PBEsol+DMFT gives Zr2PtPdGa2 (space group Amm2) a max. long-lived d moment (PM state) of 0.013 μ_B, a max. instantaneous d moment of 0.797 μ_B and a quasiparticle mass enhancement of 1.004.